{"compound": "AgNi", "space_group": "R-3m, No. 166", "system": "P = 1.5 GPa", "method": "PW91", "net spin moment [μ_B/atom]": 0.13}
{"compound": "rhombohedral LaAlO3", "space_group": "R-3c", "method": "PBEsol", "theoretical E_g [eV]": 3.95, "observed": "band gap = 5.6 eV (perovskite)"}
{"compound": "ZnCdMg2Se4", "space_group": "R-3m, No. 166", "method": "PBEsol", "remark": "without LO-TO splitting", "highest phonon wavenumber at q = 0 (without LO–TO splitting) [cm-1]": 305}
{"compound": "ordered CdSe0.5Te0.5", "space_group": "P-4m2, No. 115", "method": "PBE", "minimum optical phonon frequency ω_min at the Γ point (imaginary modes negative) [cm-1]": 41.02}
{"compound": "AlGa5P3As3", "space_group": "Pm, No. 6", "method": "GFN1-xTB (tight binding)", "V/N [Å³/atom]": 22.9}
{"compound": "ordered Cd0.5Hg0.5S", "space_group": "P3m1, No. 156", "system": "uniaxial strain ∥ [11-20]: -1%", "method": "Stillinger-Weber (force field)", "V/N [Å³/atom]": 24.9}
{"compound": "C2Si3", "space_group": "Cm, No. 8", "method": "PBE", "remark": "doubtful: it includes the strain energy of another functional's geometry", "ΔE_f [eV per atom]": 0.08}
{"compound": "ZnHgCdSe3", "space_group": "Imm2, No. 44", "system": "uniaxial strain ∥ [100]: -1.5%", "method": "Stillinger-Weber (force field)", "V/N [Å³/atom]": 25.9}